TiS2 (0001) covered by YNiSb (110); r2SCAN+rVV10; work of separation: 1.30 J/m2; shortest film–substrate distance: 2.30 angstrom; interface dipole: -2.27 eV
Bi (0001) on LiYF4 (112) (scheelite type); r2SCAN+rVV10 (remark: this method failed a lab check: a work of adhesion's change between two substrates); work of separation: 0.22 J/m2; work of adhesion (capped at twice the metal surface energy): 0.22 J/m2; θ_c: 107 °
GaF3 (01-12) covered by Mo (100); r2SCAN+rVV10 (remark: this method failed a lab check: work of separation); work of separation: 1.82 J/m2
KNdTe2 (0001) covered by Al5C3N (0001); r2SCAN+rVV10; work of separation: 0.23 J/m2; shortest film–substrate distance: 3.22 angstrom; interface dipole: 0.80 eV
TiAl (101) on ZnF2 (110) (rutile type); r2SCAN+rVV10 (remark: this method failed its lab check); work of separation: 1.17 J/m2; work of adhesion (capped at twice the metal surface energy): 1.17 J/m2; θ_c: 115 °
CuGaS2 (110) covered by LiCl (100); r2SCAN+rVV10; work of separation: 0.34 J/m2; shortest film–substrate distance: 2.41 angstrom; interface dipole: -0.87 eV
Pb(001) on Ni2B(101) (CuAl2 structure); r2SCAN+rVV10; work of separation: 2.12 J/m2; work of adhesion (capped at twice the metal surface energy): 0.93 J/m2; θ_c: 0 °; interfacial separation: 1.90 angstrom
P42/mnm GeO2(100) on P63/m PrBr3(11-20); r2SCAN+rVV10; work of separation: 0.17 J/m2; shortest film–substrate distance: 3.29 angstrom; interface dipole: 0.16 eV
Pm-3m ScF3(110) on P4/nmm LaCuOS(102); r2SCAN+rVV10; work of separation: 1.05 J/m2; shortest film–substrate distance: 1.99 angstrom; interface dipole: 2.68 eV
Pnma Ca2Ge(001) on I4/mmm Ba2HfS4(001); r2SCAN+rVV10; work of separation: 0.76 J/m2; shortest film–substrate distance: 2.73 angstrom; interface dipole: 0.07 eV
Gd2Sn2O7 (110) covered by ZrB12 (110); r2SCAN+rVV10 (remark: this method failed a lab check: work of separation); work of separation: 1.85 J/m2
Ni(001) on PbWO4(101) (scheelite structure); r2SCAN+rVV10 (remark: this method failed a lab check: a work of adhesion's change between two substrates); work of separation: 1.02 J/m2; work of adhesion (capped at twice the metal surface energy): 1.02 J/m2; θ_c: 131 °
TaVO5 (010) covered by hexagonal YSi2 (11-20); r2SCAN+rVV10 (remark: this method failed a lab check: work of separation); work of separation: 1.15 J/m2
P63/mmc La(0001) on Pnma CoB(110); r2SCAN+rVV10; work of separation: 4.18 J/m2; shortest film–substrate distance: 2.73 angstrom; Φ(La) − Φ(CoB): -1.91 eV
Ir (110) covered by NbIr (110); r2SCAN+rVV10; work of separation: 6.21 J/m2; shortest film–substrate distance: 2.48 angstrom; Φ(NbIr) − Φ(Ir): -0.47 eV
Fm-3m Co2MnAl(110) on F-43m LiAlSi(110); r2SCAN+rVV10 (remark: this method failed a lab check: work of separation); work of separation: 3.02 J/m2
Dy2O3 (110) covered by Ag (100); r2SCAN+rVV10 (remark: this method failed a lab check: work of separation); work of separation: 0.91 J/m2
Zr5Ge3 (10-10) covered by LaCd (110); r2SCAN+rVV10; work of separation: 2.42 J/m2; shortest film–substrate distance: 2.80 angstrom; Φ(LaCd) − Φ(Zr5Ge3): -0.26 eV
I4/mmm Na2HgO2(001) on P-421m AgYTe2(001); r2SCAN+rVV10; work of separation: 0.43 J/m2; shortest film–substrate distance: 2.09 angstrom; interface dipole: -1.71 eV
Pt (111) on BaF2 (111) (fluorite type); r2SCAN+rVV10 (remark: this method failed a lab check: a work of adhesion's change between two substrates); work of separation: 0.59 J/m2; work of adhesion (capped at twice the metal surface energy): 0.59 J/m2; θ_c: 136 °
rhombohedral Al2O3 (11-23) covered by InF3 (10-14); r2SCAN+rVV10; work of separation: 2.20 J/m2; shortest film–substrate distance: 1.72 angstrom; interface dipole: 1.61 eV
AgIn5Se8 (001) covered by InGaP2 (100) [zincblende (110)]; r2SCAN+rVV10; work of separation: 0.38 J/m2; shortest film–substrate distance: 2.43 angstrom; interface dipole: -0.24 eV
Fm-3m Cs2GeF6(111) on Cmc21 Si2N2O(110); r2SCAN+rVV10; work of separation: 1.03 J/m2; shortest film–substrate distance: 1.60 angstrom; interface dipole: -2.56 eV
Fm-3m PbF2(110) on Cmcm SnSe(010); r2SCAN+rVV10; work of separation: 0.33 J/m2; shortest film–substrate distance: 3.08 angstrom; interface dipole: -0.16 eV
hexagonal YSi2 (10-10) covered by cubic TaN (100); r2SCAN+rVV10; work of separation: 1.95 J/m2; shortest film–substrate distance: 1.86 angstrom; Φ(TaN) − Φ(YSi2): -1.64 eV
Ca2PI (0001) covered by Tb (10-11); r2SCAN+rVV10 (remark: this method failed a lab check: work of separation); work of separation: 0.69 J/m2
Na (110) on C-ended Ti3AlC (111) (antiperovskite type); r2SCAN+rVV10; work of separation: 1.54 J/m2; work of adhesion (capped at twice the metal surface energy): 0.53 J/m2; θ_c: 0 °; interfacial separation: 1.74 angstrom
W (110) on N-ended Ta2N (11−21) (ε-Fe2N type); r2SCAN+rVV10; work of separation: 3.91 J/m2; work of adhesion (capped at twice the metal surface energy): 3.91 J/m2; θ_c: 90 °; interfacial separation: 1.39 angstrom
P21/m Ta2Se3(10-1) on Fm-3m PbS(110); r2SCAN+rVV10 (remark: this method failed a lab check: work of separation); work of separation: 0.39 J/m2
CaPtO3 (110) covered by La2Hf2O7 (110); r2SCAN+rVV10; work of separation: 1.61 J/m2; shortest film–substrate distance: 2.05 angstrom; interface dipole: -0.48 eV
NiO (100) covered by MgSiAs2 (001); r2SCAN+rVV10; work of separation: 1.05 J/m2; shortest film–substrate distance: 2.01 angstrom; interface dipole: 1.08 eV
Cu3Au (100) covered by Nb (100); r2SCAN+rVV10; work of separation: 3.56 J/m2; shortest film–substrate distance: 2.55 angstrom; Φ(Nb) − Φ(Cu3Au): -0.96 eV